Simulation summary

We ran r²SCAN+rVV10 on ZrTi6Sn4 in R-3m and found that its degree of elongation of the equilibrium particle shape is 1.01, its ECS flatness is 1, its percentage of total facet area from the dominant form in the equilibrium morphology is 22 %, its weighted surface energy γ̄ (Wulff shape) is 1.71 J m-2, its formation energy of a 5-nanometer particle is -0.219 eV/atom and its ECS sphericity is 0.95.
We ran DFT (r2SCAN) on Sr2Sc2B4O11 in #2 and found that its degree of elongation of the equilibrium particle shape is 1.22, its ECS flatness is 1.57, its percentage of total facet area from the dominant form in the equilibrium morphology is 29 %, its weighted surface energy γ̄ (Wulff shape) is 0.84 J m-2, its formation energy of a 5-nanometer particle is -3.084 eV/atom and its ECS sphericity is 0.861.
When Fe2CoSn3 in Cmmm is calculated with DFT (r2SCAN), the degree of elongation of the equilibrium particle shape is 1.03, the ECS flatness is 1.038, the weighted surface energy γ̄ (Wulff shape) is 0.96 J m-2, the formation energy of a 5-nanometer particle is 0.226 eV/atom and the ECS sphericity is 0.93.
We ran DFT (r2SCAN) on GaAg3Ca2 in #8 and found that its degree of elongation of the equilibrium particle shape is 1.12, its ECS flatness is 1.13, its weighted surface energy γ̄ (Wulff shape) is 0.794 J m-2, its formation energy of a 5-nanometer particle is -0.206 eV/atom and its ECS sphericity is 0.94.